When InGe2Te3 (Immm) (+3% biaxial strain in the (001) plane, other dimensions held) is calculated with r²SCAN, the mean distance to the nearest neighbour is 3.038 Å, the shortest distance from Ge to its first shell of neighbours is 3.010 Å and the longest distance from Ge to its first shell of neighbours is 3.104 Å.
When TiCoCu4 (F-43m) (cell parameters taken from ZrCoCu4) is calculated with PBEsol (remark: doubtful), the mean distance to the nearest neighbour is 2.513 Å and the mean distance from the Ti site to its 16 nearest neighbours is 2.823 Å.
When PdCu (P4/mmm) (cell parameters taken from AuCu) is calculated with PBEsol, the mean distance to the nearest neighbour is 2.691 Å and the mean distance from the Pd site to its 12 nearest neighbours is 2.722 Å.
We ran PBEsol on HfSn3O8 (Cmmm) ((100) plane strained biaxially by -2.25%, remaining dimensions unchanged) and found that its mean distance to the nearest neighbour is 2.032 Å, its shortest distance from Hf to its first shell of neighbours is 2.025 Å and its longest distance from Hf to its first shell of neighbours is 2.054 Å.
When Cd2NiO3 (P-3m1) (tetrahedral spin order) is calculated with PBEsol, the mean distance to the nearest neighbour is 2.225 Å.
We ran PBEsol on Pd3Pt2Ni3 (R3m) (on the lattice of Fe3Pt2Ni3) and found that its mean distance to the nearest neighbour is 2.521 Å and its mean distance from the Pd site to its 12 nearest neighbours is 2.605 Å.
We ran PBEsol on Ga2Al4N3As3 (P3m1) (uniaxial [1-100] strain of +1.6%, laterally clamped) and found that its mean distance to the nearest neighbour is 2.086 Å, its shortest distance from As to its first shell of neighbours is 2.333 Å and its longest distance from As to its first shell of neighbours is 2.477 Å.
When ZrRhAl5 (P4/mmm) (-2.4% biaxial strain in the (100) plane, other dimensions held) is calculated with r²SCAN, the mean distance to the nearest neighbour is 2.562 Å, the shortest distance from Al to its first shell of neighbours is 2.444 Å and the longest distance from Al to its first shell of neighbours is 2.916 Å.
When C18H14O2Se2 (P-1) ((001) plane strained biaxially by +3%, remaining dimensions unchanged) is calculated with HSE06+D3, the mean distance to the nearest neighbour is 1.173 Å, the shortest distance from C to its first shell of neighbours is 1.083 Å and the longest distance from C to its first shell of neighbours is 1.427 Å.
When P2-sodium cobalt oxide (P63/mmc) (+4.5% shear deformation between [1-100] and [0001]) is calculated with HSE06, the mean distance to the nearest neighbour is 2.005 Å, the shortest distance from Co to its first shell of neighbours is 1.917 Å and the longest distance from Co to its first shell of neighbours is 1.932 Å.
When Mn3Co4Al (Cmmm) ((001) plane strained biaxially by +2.25%, remaining dimensions unchanged) is calculated with PBEsol, the mean distance to the nearest neighbour is 2.460 Å, the shortest distance from Mn to its first shell of neighbours is 2.450 Å and the longest distance from Mn to its first shell of neighbours is 2.468 Å.
We ran HSE06 on Cs2NbO3F (I4mm) (cell parameters taken from Rb2NbO3F) and found that its mean distance to the nearest neighbour is 2.207 Å and its mean distance from the Cs site to its 9 nearest neighbours is 2.975 Å.